First-principles data

When a surface Mo atom (bonded to H, O and 10 Mo; 1.1 Å below the adsorbate-free surface's top heavy atom) beside the adsorbed product of the step N2H4 → NHNH2* + H* (N2H4 dissociates at a bond to H) on Mo(110)-(2×1) with 0.5 ML of O in threefold hollow sites (surface coverage 0.89 nm⁻²) is calculated with PBEsol ΔSCF on r2SCAN+rVV10 geometries (remark: the product may have lower forms), the Fermi-referenced Mo 3d5/2 XPS binding energy calibrated to a single measured peak is 228.04 eV and the Mo 3d5/2 core-level shift with respect to the substrate line is 0.15 eV.